Simulation summary

When O4 Sn1 Te1 in I4/mcm is calculated with r2SCAN+rVV10, the calculated band gap is 0.70 eV.
When Si1 Ti4 in Pbcm is calculated with r2SCAN, the energy of formation is -0.30 eV per atom.
We ran r2SCAN on the As1 Li1 Mn1(001) surface in P4/nmm and found that its ionization potential is 3.54 eV.
We ran r2SCAN on C3 Co1 La4 in Pm-3m and found that its volume is 20.6 Å³ per atom.
When B2 CoSi is calculated with r2SCAN+rVV10, the largest atomic moment is 0.96 μB, the magnetisation is 0.51 T, the size of the spin polarisation at Fermi level is 45 % and the lead of parallel spins over the best other order is 60.3 meV per magnetic atom.
We ran derived from the RPA on the spins' coupling (on r2SCAN+U's orbitals) on F1 H1 Ni1 O1 in R3m (remark: too small to rank the orders) and found that its lead of the best antiparallel order over parallel spins by the RPA is 0.0 meV per magnetic atom.
We ran spin-polarised G0W0 from HSE06 (with r2SCAN+U's spin-orbit coupling added) on C2 N2 Ni1 S2 in C2/m and found that its splitting of the conduction edge between the spins by G0W0 from HSE06 with spin-orbit coupling is 0.00 eV, its band gap by G0W0 from HSE06 with spin-orbit coupling is 3.98 eV and its margin from the conduction edge up to the lowest empty d level by G0W0 from HSE06 with spin-orbit coupling is 0.00 eV.
When the Al2 Ga1 Ir4(001) surface in I4/mmm is calculated with r2SCAN, the work function is 4.52 eV.
When Cl6 Fr4 Mn1 in P4/m is calculated with r2SCAN+U+rVV10, the volume is 33.1 Å³ per atom.
Experiment gives Cr2 O4 Si1 (Fddd) a bulk modulus of 95 GPa. We ran r2SCAN+U on Cr2 O4 Si1 in Fddd and found that its bulk modulus is 117 GPa.
We ran r2SCAN on Cr1 Ga2 Hf6 Mn3 N2 in Ima2 and found that its bulk modulus is 141 GPa.
We ran r2SCAN+rVV10 on the Co3 Mn1 V2(11-20) surface in P-3m1 and found that its surface energy is 2.90 J/m².